First-principles data

When the reaction O-H* + HfCl4 → O-HfCl3* + HCl at a full inhibitor layer of acetic acid (bound by AcOH + OH* → C2H3O2* + H2O; 3.4 per nm²), less one molecule per cell, on amorphous SiO2 with 4.1×10¹⁴ OH/cm² (1.45 nm² surface unit cell, gas-phase pressure of 10 Pa) is calculated with transition-state theory on rev-vdW-DF2//r2SCAN+rVV10 (remark: not checked against measurements; one patch of a glass that a learned potential made; the slab has a lower form; with estimated vibrations), the log10 of the net rate per site in s⁻¹, ignoring competing reactions (150 °C) is 2.8, the log10 of the net rate per site in s⁻¹, ignoring competing reactions (250 °C) is 2.1 and the log10 of the net rate per site in s⁻¹, ignoring competing reactions (350 °C) is 1.7. When a Ga atom (bonded to 4 O; 3.07 Å from the defect) at an O vacancy holding one H (charge +1; as H on metal; the missing O was bonded to 1 In, 1 Ga and 1 Zn; nearest metals Zn at 2.0 Å, Ga at 2.0 Å, In at 2.5 Å, Ga at 2.7 Å and Ga at 3.1 Å) in am-InGaZnO4 is calculated with r²SCAN (remark: not checked against measurements; a learned potential made the glass; without the cell's charged background, about 0.2 eV higher per unit of positive charge; with the core hole its sign may differ), the initial-state Ga 1s binding-energy shift (relative to its element's mean in the defect-free film) is 0.17 eV and the initial-state Ga 1s binding-energy shift (relative to the same atom without the defect) is 0.09 eV.